DFT results

[r²SCAN] SrCaB₂O₅ (Pbca): electron effective mass = 0.54 m0
[r2SCAN+rVV10] MgZnSe₂ (P-4m2): electron effective mass = 0.18 m0
[r2SCAN+rVV10] C18H48GeSi4 (R3): electron effective mass = 0.94 m0
[r²SCAN] AcCuIrO5 (P-1): electron effective mass = 4.20 m0
[r²SCAN] SrSi7P10 (P1): electron effective mass = 0.39 m0
[r2SCAN+rVV10] C16H28Cl2Pt (P-1): electron effective mass = 11.00 m0
[r2SCAN+rVV10] Fr₂PoBr₂Cl₄ (I4/mmm): electron effective mass = 0.60 m0
[r²SCAN] K₃CuO₃ (P-1): electron effective mass = 17.00 m0
[r2SCAN+rVV10] Ca₂MnSb₂ (Cmc2₁): electron effective mass = 0.44 m0
[r2SCAN+U+rVV10] K₂LiMnBr₅ (Cmc2₁): electron effective mass = 5.70 m0
[r²SCAN] RbHg2InF8 (P-1): electron effective mass = 0.62 m0
[r2SCAN+rVV10] Cs4KCuSb2 (R-3m): electron effective mass = 0.25 m0
[r2SCAN+rVV10] CsAgCu₂Se₂ (C2/m): electron effective mass = 0.60 m0
[r²SCAN] AcMg₂VN₄ (Pmn2₁): electron effective mass = 3.00 m0
[r2SCAN+rVV10] PuBr3-type DyCl₃: electron effective mass = 1.10 m0
[r2SCAN+rVV10] Cs₂TiI₄Cl₂ (C2/m): electron effective mass = 3.10 m0